Computed values

At the r2SCAN meta-GGA level, Cs2WO2F4 (Cm) shows a bulk modulus of 25 GPa.
At the HSE06 hybrid DFT level, LiAlGe5 (C2) shows a computed least direct gap of 1.35 eV.